Calculated properties

YCu8Zn3 (P3m1, #156) | DFT (r2SCAN) | field gradient Vzz (Y) -4.03 ×10²¹ V/m² | field gradient's asymmetry (Y) 0.00
CsTlGa2I8 (P-3, #147) | r²SCAN+rVV10 | field gradient Vzz (Ga) -0.65 ×10²¹ V/m² | field gradient's asymmetry (Ga) 0.00 | quadrupole coupling size (Ga) 2.70 MHz | highest NQR line (Ga) 1.35 MHz
Sr2Pb2Cu2RuO8Cl (P4/mmm) | r²SCAN+U | field gradient Vzz (Cu) -12.7 ×10²¹ V/m² | field gradient's asymmetry (Cu) 0.00 | quadrupole coupling size (Cu) 67.6 MHz | highest NQR line (Cu) 33.8 MHz | field gradient Vzz (Ru) -15.4 ×10²¹ V/m² | field gradient's asymmetry (Ru) 0.00
Hf4Ta2Zn3C3 (C2/c, #15) | DFT (r2SCAN) | field gradient Vzz (Ta) 4.16 ×10²¹ V/m² | field gradient's asymmetry (Ta) 0.20 | quadrupole coupling size (Ta) 319 MHz | highest NQR line (Ta) 68.1 MHz
ordered VI0.5Br2.5 (P1, #1) | r²SCAN+U+rVV10 | field gradient Vzz (I) -31.3 ×10²¹ V/m² | field gradient's asymmetry (I) 0.57 | quadrupole coupling size (I) 520 MHz | highest NQR line (I) 148 MHz
YRhIn (P-62m, #189) | DFT (r2SCAN) | field gradient Vzz (Y) -2.17 ×10²¹ V/m² | field gradient's asymmetry (Y) 0.19 | field gradient Vzz (In) -2.47 ×10²¹ V/m² | field gradient's asymmetry (In) 0.46 | quadrupole coupling size (In) 46.0 MHz | highest NQR line (In) 7.53 MHz
CuIn2PSe2 (I-4m2, #119) | r²SCAN+rVV10 | field gradient Vzz (Cu) -0.31 ×10²¹ V/m² | field gradient's asymmetry (Cu) 0.00 | quadrupole coupling size (Cu) 1.65 MHz | highest NQR line (Cu) 0.823 MHz | field gradient Vzz (In) 4.48 ×10²¹ V/m² | field gradient's asymmetry (In) 0.95
Y6CrTe2 (P-62m) | r²SCAN+rVV10 | field gradient Vzz (Cr) 2.35 ×10²¹ V/m² | field gradient's asymmetry (Cr) 0.00 | quadrupole coupling size (Cr) 8.54 MHz | highest NQR line (Cr) 4.27 MHz | field gradient Vzz (Te) -3.23 ×10²¹ V/m² | field gradient's asymmetry (Te) 0.00
CaFeCoGe2 (I-4m2) | DFT (r2SCAN) | field gradient Vzz (Co) -2.30 ×10²¹ V/m² | field gradient's asymmetry (Co) 0.00 | quadrupole coupling size (Co) 23.3 MHz | highest NQR line (Co) 5.00 MHz | field gradient Vzz (Ge) 7.35 ×10²¹ V/m² | field gradient's asymmetry (Ge) 0.53
KCuHg2Br6 (P1, #1) | r²SCAN+rVV10 | field gradient Vzz (K) 0.78 ×10²¹ V/m² | field gradient's asymmetry (K) 0.60 | quadrupole coupling size (K) 1.13 MHz | highest NQR line (K) 0.600 MHz | field gradient Vzz (Cu) 2.37 ×10²¹ V/m² | field gradient's asymmetry (Cu) 0.90
LiCa2NpN4 (I4/mmm, #139) | DFT (r2SCAN) | field gradient Vzz (Li) 0.36 ×10²¹ V/m² | field gradient's asymmetry (Li) 0.00 | quadrupole coupling size (Li) 0.352 MHz | highest NQR line (Li) 0.176 MHz | field gradient Vzz (Ca) 0.025 ×10²¹ V/m² | field gradient's asymmetry (Ca) 0.00
K4Pa3UO12 (Im-3m, #229) | DFT (r2SCAN) | field gradient Vzz (K) -0.26 ×10²¹ V/m² | field gradient's asymmetry (K) 0.00 | quadrupole coupling size (K) 0.378 MHz | highest NQR line (K) 0.189 MHz | field gradient Vzz (U) 0.00 ×10²¹ V/m²
Zr7Bi (Fm-3m, #225) | DFT (r2SCAN) | field gradient Vzz (Bi) 0.00 ×10²¹ V/m²
SrCaGa4O8 (Imm2, #44) | DFT (r2SCAN) | field gradient Vzz (Sr) 4.32 ×10²¹ V/m² | field gradient's asymmetry (Sr) 0.23 | quadrupole coupling size (Sr) 31.9 MHz | highest NQR line (Sr) 5.29 MHz | field gradient Vzz (Ca) 3.78 ×10²¹ V/m² | field gradient's asymmetry (Ca) 0.81
C12H22CdN4O14 (P-1, #2) | r²SCAN+rVV10 | field gradient Vzz (Cd) -8.59 ×10²¹ V/m² | field gradient's asymmetry (Cd) 0.63
Tl2Zr(PO4)2 (P-3) | DFT (r2SCAN) | field gradient Vzz (P) -2.32 ×10²¹ V/m² | field gradient's asymmetry (P) 0.00